First-principles data

HSE06 + transition-state theory with r2SCAN prefactors run on interstitial H in amorphous Sn-Zn oxide (Sn:Zn = 1:1) (remark: a learned potential made the glass; the activation energy is too high, to judge by measurements on In-Ga-Zn oxides) finished: standard deviation over samples of Ea for defect diffusion, charge state +1, T from 100 to 400 °C = 0.14 eV
HISS + transition-state theory with r2SCAN prefactors run on an O vacancy in amorphous Ga-Zn oxide (Ga:Zn = 1:5) (remark: a learned potential made the glass; not checked against measurements) finished: standard deviation over samples of Ea for defect diffusion, charge state +2, T from 100 to 400 °C = 0.13 eV
r2SCAN + transition-state theory run on oxygen vacancy in amorphous indium–gallium–zinc oxide (In:Ga:Zn atomic ratio 2:1:2) (remark: a learned potential made the glass; not checked against measurements) finished: standard deviation over samples of Ea for defect diffusion, charge state +2, T from 100 to 400 °C = 0.11 eV